compound & symmetry & system & functional & remark & result \\
\hline
NaMgLaWO6 & C2/m, monoclinic & point defect Pb_Na, substitution level 1/4 & DFT (r2SCAN) & - & net spin magnetization integrated over the cell 1 μ_B; maximum spin magnetic moment on a single atom 0.186 μ_B \\
Sr3CoZnO6 & R-3c, rhombohedral & point defect Ga_Zn, substitution level 1/4 & hybrid DFT (HSE06) & - & net spin magnetization integrated over the cell 3 μ_B; maximum spin magnetic moment on a single atom 1.058 μ_B \\
α-molybdic oxide & - & point defect Mn_Mo, 25% Mn-doped & rVV10 & - & net spin magnetization integrated over the cell 1 μ_B; maximum spin magnetic moment on a single atom 0.730 μ_B \\
tetragonal perovskite strontium hafnium oxide & - & point defect Cu_Hf, substitution level 1/6 & DFT (r2SCAN) & - & net spin magnetization integrated over the cell 1 μ_B; maximum spin magnetic moment on a single atom 0.597 μ_B \\
Ge2OF4 & Cc, monoclinic & point defect v_F× (site 4 of 4), 28 atoms per supercell & DFT (r2SCAN) & doubtful & net spin magnetization integrated over the cell 0.500 μ_B \\
BaW2O6 & C2/m & V substituting for W, 1 in 8 & DFT (r2SCAN) & - & net spin magnetization integrated over the cell 1.005 μ_B; maximum spin magnetic moment on a single atom 0.907 μ_B \\
wolframite-type scandium orthotantalate & P2/c, monoclinic & point defect In_Ta, substitution level 1/8 & vdW-DF-C09 & - & net spin magnetization integrated over the cell 2 μ_B; maximum spin magnetic moment on a single atom 0.624 μ_B \\
ZrSi2O6 & C2/c, monoclinic & point defect In_Si, substitution level 1/8 & r2SCAN+D3(BJ) & - & net spin magnetization integrated over the cell 1 μ_B; maximum spin magnetic moment on a single atom 0.259 μ_B \\
Ag2CdSiS4 & Pmn21 & Tl substituting for Cd, 1 in 4 & r2SCAN+D3(BJ) & - & net spin magnetization integrated over the cell 1 μ_B; maximum spin magnetic moment on a single atom 0.185 μ_B \\
CrGaF4 & C2/c, monoclinic & point defect Sn_Ga, substitution level 1/6 & DFT (PBEsol) & - & net spin magnetization integrated over the cell 19 μ_B; maximum spin magnetic moment on a single atom 2.649 μ_B \\
AgRhF4 & C2/c & neutral Ag vacancy, 24-atom cell & HLE16 & - & net spin magnetization integrated over the cell 1 μ_B; maximum spin magnetic moment on a single atom 0.252 μ_B \\
Sc4In3N7 & Imm2, orthorhombic & point defect O_N (site 3 of 7), substitution level 1/14 & hybrid DFT (HSE06) & doubtful & net spin magnetization integrated over the cell 0.000 μ_B; maximum spin magnetic moment on a single atom 0.000 μ_B \\
RbCdZrF7 & Cmcm, orthorhombic & point defect Bi_Cd, substitution level 1/4 & DFT (r2SCAN) & - & net spin magnetization integrated over the cell 1 μ_B \\
Sr2ScRuO6 & C2/m, monoclinic & point defect v_O× (5-fold site), 30 atoms per supercell & DFT (r2SCAN) & not the ground state & net spin magnetization integrated over the cell 9 μ_B; maximum spin magnetic moment on a single atom 2.017 μ_B \\
scheelite-type CaMoO4 & I41/a & Cr substituting for Ca, 1 in 4 & DFT (PBEsol) & - & net spin magnetization integrated over the cell 4 μ_B; maximum spin magnetic moment on a single atom 3.002 μ_B \\
Ruddlesden–Popper Sr3Ti2O7 & - & point defect Ga_Ti, substitution level 1/8 & N12 & doubtful: the moment doesn't fit the electron count, so bands are partly filled on this k-mesh & net spin magnetization integrated over the cell 0.794 μ_B; maximum spin magnetic moment on a single atom 0.091 μ_B \\
palmierite-type Ba3Nb2O8 & R-3m, rhombohedral & point defect Na_Nb, substitution level 1/4 & r2SCAN+rVV10 & - & net spin magnetization integrated over the cell 4 μ_B; maximum spin magnetic moment on a single atom 0.976 μ_B \\
double perovskite La2CoPtO6 & - & point defect v_O× (site 2 of 3), 40 atoms per supercell & DFT (r2SCAN) & - & net spin magnetization integrated over the cell 12 μ_B; maximum spin magnetic moment on a single atom 2.550 μ_B \\
In8P4As3Sb & P3m1, trigonal & point defect v_P× (site 3 of 4), 48 atoms per supercell & DFT-LDA & doubtful & net spin magnetization integrated over the cell 0.000 μ_B; maximum spin magnetic moment on a single atom 0.000 μ_B \\
CuGa4AlTe8 & P-42m, tetragonal & point defect Si_Ga, substitution level 1/8 & DFT (r2SCAN) & doubtful & net spin magnetization integrated over the cell 0.479 μ_B; maximum spin magnetic moment on a single atom 0.059 μ_B \\
Mn3Pt & Pm-3m, cubic & point defect Ru_Mn, 4.17% Ru-doped & DFT (PBEsol) & doubtful: the cells may be in different spin or electronic states, so their differences needn't come from the stated change & net spin magnetization integrated over the cell 9.736 μ_B \\
InAl5Sb6 & P3m1, trigonal & point defect Pb_In, substitution level 1/4 & DFT-LDA & doubtful & net spin magnetization integrated over the cell 0.491 μ_B; maximum spin magnetic moment on a single atom 0.146 μ_B \\
delafossite CuAlO2 & R-3m & Ta substituting for Cu, 6.25% Ta & r2SCAN+D3(BJ)-ATM & - & net spin magnetization integrated over the cell 2 μ_B; maximum spin magnetic moment on a single atom 0.583 μ_B \\
Y4Zr3O12 & P-1 & V substituting for Zr (site 2 of 2), 1 in 6 & BEEF-vdW & - & net spin magnetization integrated over the cell 0.999 μ_B; maximum spin magnetic moment on a single atom 0.954 μ_B \\